HISS predicts that a neutral C$_{i}$ center in tetragonal GdPd$_{2}$O$_{4}$ [I4$_{1}$/a] (28-atom supercell) has a total magnetization of the cell of 26 μ_B and a max. atomic spin moment m$_{s}$ of 6.933 μ_B.

r2SCAN+rVV10 predicts that a Bi$_{Sn}$ center in cubic MnCo$_{2}$Sn [Fm$\bar{3}$m] (substitution level 1/8) (remark: doubtful) has a total magnetization of the cell of 41.99 μ_B.

DFT-HSE06 predicts that Li substituting for Fe in Fe [Fm-3m] (1 in 27) (remark: doubtful: the cells may be in different spin or electronic states, so their differences needn't come from the stated change) has a total magnetization of the cell of 77.92 μ_B.

optPBE-vdW predicts that a neutral V$_{Mg}$ center in trigonal MgCdZnSe$_{3}$ [P3m1] (54-atom supercell) (remark: doubtful: the moment doesn't fit the electron count, so bands are partly filled on this k-mesh) has a total magnetization of the cell of 1.487 μ_B and a max. atomic spin moment m$_{s}$ of 0.257 μ_B.